Computed values

1. Pb3C2Ge (P3m1), (11-20) surface, 6.0 Å film: r2SCAN (remark: doubtful: it includes the strain energy of another functional's geometry) surface formation energy -0.16 J/m²